Simulation summary

[rev-vdW-DF2] uncoated AlN(10-10) substrate, ordered monolayer of the phosphonic acid C10H6F17O3P (R-PO(OH)2 → RPO3H* + H*, R = 1H,1H,2H,2H-perfluorodecyl, H* on a surface anion), molecular coverage 3.24 nm⁻², 1 per periodic cell (remark: this kind of calculation missed its lab check; such tilts were far too large; protons moved, so the layer isn't quite the equation's product): off-normal tilt of the molecular chains = 39 °
[rev-vdW-DF2] clean gold (111) surface, ordered monolayer of the amine C18H39N (R-NH2 → RNH2*, R = octadecyl), molecular coverage 4.58 nm⁻², 1 per periodic cell (remark: this kind of calculation missed its lab check; such tilts were far too large; without the herringbone reconstruction): off-normal tilt of the molecular chains = 39 °
[rev-vdW-DF2] bare Co(0001), ordered monolayer of the thiol C11H22S (R-SH → RS* + ½ H2, R = undec-10-enyl), 4.76 molecules per nm², 1 per cell (remark: this kind of calculation missed its lab check; such tilts were far too large): off-normal tilt of the molecular chains = 34 °
[rev-vdW-DF2] bare tetragonal SrTiO3(001), TiO2-ended, ordered monolayer of the sulfonic acid C8H18O3S (R-SO3H → RSO3* + H*, R = octyl, H* on a surface anion), molecular coverage 3.3 nm⁻², 1 per periodic cell (remark: this kind of calculation missed its lab check; such tilts were far too large): off-normal tilt of the molecular chains = 56 °
[rev-vdW-DF2] clean platinum (111) surface, ordered monolayer of the amine C10H6F17N (R-NH2 → RNH2*, R = 1H,1H,2H,2H-perfluorodecyl), molecular coverage 3 nm⁻², 1 per periodic cell (remark: this kind of calculation missed its lab check; such tilts were far too large): off-normal tilt of the molecular chains = 47 °
[rev-vdW-DF2] uncoated ZrN(100) substrate, ordered monolayer of the thiol C12H26S (R-SH → RS* + ½ H2, R = dodecyl), molecular coverage 3.18 nm⁻², 1 per periodic cell (remark: this kind of calculation missed its lab check; such tilts were far too large): off-normal tilt of the molecular chains = 57 °
[rev-vdW-DF2] monoclinic ZrO2(-111) hydroxylated to 4.5 bridging OH nm⁻², ordered monolayer of the silanetriol C18H40O3Si (O-H* + R-Si(OH)3 → O-Si(OH)2R* + H2O, R = octadecyl), molecular coverage 2.25 nm⁻², 1 per periodic cell (remark: this kind of calculation missed its lab check; such tilts were far too large; the silanes aren't cross-linked; protons moved, so the layer isn't quite the equation's product; includes a rearrangement of the surface): off-normal tilt of the molecular chains = 67 °
[rev-vdW-DF2] clean nickel (111) surface, ordered monolayer of the thiol C12H23F3S (R-SH → RS* + ½ H2, R = 12,12,12-trifluorododecyl), molecular coverage 3.85 nm⁻², 1 per periodic cell (remark: this kind of calculation missed its lab check; such tilts were far too large): off-normal tilt of the molecular chains = 51 °
[rev-vdW-DF2] clean tantalum (110) surface, ordered monolayer of the alkyne C12H5F17 (R-C≡CH → RCC* + ½ H2, R = 1H,1H,2H,2H-perfluorodecyl), molecular coverage 3.26 nm⁻², 1 per periodic cell (remark: this kind of calculation missed its lab check; such tilts were far too large): off-normal tilt of the molecular chains = 32 °
[rev-vdW-DF2] clean aluminum (111) surface, ordered monolayer of the thiol C18H38S (R-SH → RS* + ½ H2, R = octadecyl), molecular coverage 3.63 nm⁻², 1 per periodic cell (remark: this kind of calculation missed its lab check; such tilts were far too large): off-normal tilt of the molecular chains = 49 °
[rev-vdW-DF2] Ge(100)-(2×1), with one H on each dimer atom, ordered monolayer of the alkene C13H27N (Ge-H* + R-CH=CH2 → Ge-CH2CH2R*, R = 11-aminoundecyl), 3.13 molecules per nm², 1 per cell (remark: this kind of calculation missed its lab check; such tilts were far too large): off-normal tilt of the molecular chains = 57 °